DFT results

| Compound | Space group | Theory | Result |
|---|---|---|---|
| ZrP₂S₇ | Fddd | r²SCAN+SOC | valence-band spin splitting Δ_v 0.00 meV; valence-band spin-splitting coefficient α 0.00 eV Å; conduction band spin-splitting energy 0.00 meV; spin-splitting parameter α of the conduction band 0.00 eV Å |
| C₂H₉GaN₂ | Cc | r²SCAN+SOC | valence-band spin splitting Δ_v 0.00 meV; conduction band spin-splitting energy 2 meV |
| C₁₂H₂₂Se₂Si₂ | P-1 | r²SCAN+SOC | valence-band spin splitting Δ_v 0.00 meV; valence-band spin-splitting coefficient α 0.00 eV Å; conduction band spin-splitting energy 0.00 meV; spin-splitting parameter α of the conduction band 0.00 eV Å |
| VSbO5 | C2/c | r²SCAN+SOC | valence-band spin splitting Δ_v 0.00 meV; valence-band spin-splitting coefficient α 0.00 eV Å; conduction band spin-splitting energy 0.00 meV; spin-splitting parameter α of the conduction band 0.00 eV Å |
| Cs₂RbTlI₄ | P2/m | r²SCAN+SOC | valence-band spin splitting Δ_v 0.00 meV; valence-band spin-splitting coefficient α 0.00 eV Å; conduction band spin-splitting energy 0.00 meV; spin-splitting parameter α of the conduction band 0.00 eV Å |
| CsGaS3 | P21/c | r²SCAN+SOC | valence-band spin splitting Δ_v 0.00 meV; valence-band spin-splitting coefficient α 0.00 eV Å; conduction band spin-splitting energy 0.00 meV; spin-splitting parameter α of the conduction band 0.00 eV Å |
| cubic KClO4 | F-43m | r²SCAN+SOC | valence-band spin splitting Δ_v 0.00 meV; conduction band spin-splitting energy 0.00 meV |
| LaMoN₃ | R3c | r²SCAN+SOC | valence-band spin splitting Δ_v 0.00 meV; conduction band spin-splitting energy 100 meV |
| SrLa₂ZrO₆ | R3 | r²SCAN+SOC | valence-band spin splitting Δ_v 34 meV; conduction band spin-splitting energy 0.00 meV; spin-splitting parameter α of the conduction band 0.06 eV Å |
| C8H7BrN4 | Pca21 | r²SCAN+SOC | valence-band spin splitting Δ_v 0.00 meV; conduction band spin-splitting energy 0.00 meV |
| Sr3Th2ZrP6 | C2/m | r²SCAN+SOC | valence-band spin splitting Δ_v 0.00 meV; valence-band spin-splitting coefficient α 0.00 eV Å; conduction band spin-splitting energy 0.00 meV; spin-splitting parameter α of the conduction band 0.00 eV Å |
| C7H6Cl2N2S | P-1 | r²SCAN+SOC | valence-band spin splitting Δ_v 0.00 meV; valence-band spin-splitting coefficient α 0.00 eV Å; conduction band spin-splitting energy 0.00 meV; spin-splitting parameter α of the conduction band 0.00 eV Å |
| barium indium niobate (Ba₂InNbO₆) | P4/mmm | r²SCAN+SOC | valence-band spin splitting Δ_v 0.00 meV; valence-band spin-splitting coefficient α 0.00 eV Å; conduction band spin-splitting energy 0.00 meV; spin-splitting parameter α of the conduction band 0.00 eV Å |
| Ba₂InO₃I | P4/nmm | r²SCAN+SOC | valence-band spin splitting Δ_v 0.00 meV; valence-band spin-splitting coefficient α 0.00 eV Å; conduction band spin-splitting energy 0.00 meV; spin-splitting parameter α of the conduction band 0.00 eV Å |
| zinc hexafluorogermanate (ZnGeF₆) | R-3 | r²SCAN+SOC | valence-band spin splitting Δ_v 0.00 meV; valence-band spin-splitting coefficient α 0.00 eV Å; conduction band spin-splitting energy 0.00 meV; spin-splitting parameter α of the conduction band 0.00 eV Å |
| Y₃Ag₃TiS₈ | R-3m | r²SCAN+SOC | valence-band spin splitting Δ_v 0.00 meV; valence-band spin-splitting coefficient α 0.00 eV Å; conduction band spin-splitting energy 0.00 meV; spin-splitting parameter α of the conduction band 0.00 eV Å |